DFT results

1. Al6 Fe2 Ti1 Zr3 (R3m, No. 160): EAM (force field) (remark: doubtful: it relaxed to a cell whose proportions differ from the given one's by over 8%) volume per atom 16.8 A^3/atom
2. P1 Si1 (R$\bar{3}$m, No. 166): PBEsol on HSE06 bands+SOC (remark: doubtful) hole mobility μ$_h$ at room temperature (averaged over directions) 360.1 cm²/Vs, basal-plane hole mobility at room temperature 153.6 cm²/Vs, hole drift mobility μ$_p$ (∥ c, T = 300 K) 773.0 cm²/Vs
3. IrC2 (Immm): DFT-HSE06 calculated bandgap energy 0.00 eV
4. Al2 Mo1 W1 (Cmmm, No. 65): DFT-PBEsol (remark: without LO-TO splitting) highest phonon wavenumber at q = 0 (without LO–TO splitting) 380 1/cm
5. In1 Ta3 (Pm$\bar{3}$n, No. 223): DFT-PBEsol (remark: without LO-TO splitting) highest phonon wavenumber at q = 0 (without LO–TO splitting) 211 1/cm
6. Ag1 Cu2 Mo1 (Pmm2, No. 25): DFT-HSE06 density of states within about 0.2 eV of the Fermi energy 0.503 states/eV per atom, average electron speed at the Fermi level 3.957 10⁵ m/s
7. Ag2 Al2 Se3 Te1 (C2, No. 5), -1% (001) biaxial strain: DFT-r2SCAN longest center-to-vertex distance in the Al coordination polyhedron 2.606 angstrom, perpendicular strain ε$_⊥$ along the (001) normal 1.126 %
8. rock salt MgSe, uniaxial strain ∥ [001]: +3.6%: DFT (LDA) calculated E$_g$^dir 2.330 eV; vs experiment: unstrained MgSe (zincblende, F-43m): band gap = 4.0 eV
9. Al1 N1 (P4$_2$/mnm, No. 136): RPA@r2SCAN formation energy per atom -1.58 eV per atom; vs experiment: Al1 N1 (P63mc): formation enthalpy = -318 kJ/mol, or -1.648 eV/atom (298.15 K)
10. In2AlBAs4 (Amm2): DFT-PBEsol Hill-averaged shear modulus G$_H$ 34.78 GPa, Hill-averaged Young's modulus 89.42 GPa, Voigt-Reuss-Hill Poisson ratio ν$_{VRH}$ 0.285, empirical Vickers hardness estimate 5.252 GPa, polycrystalline P-wave velocity 4.735 km/s, transverse acoustic velocity v$_T$ in polycrystalline form 2.595 km/s
11. Hf3 O1 Ta1 (Pm$\bar{3}$m, No. 221), uniaxial strain ∥ [110]: +3%: DFT-HSE06 frequency of the lowest Γ-point optical mode (negative values denote imaginary frequencies) 99.74 1/cm
12. C2GeSi2 (R-3m): DFT-r2SCAN volumetric mass density 3.691 g/cc, mean NN distance 1.916 angstrom, a 3.355 angstrom, c lattice constant 42.32 angstrom, ⟨d$_{NN}$⟩ (C site, 4-fold coordination) 1.950 angstrom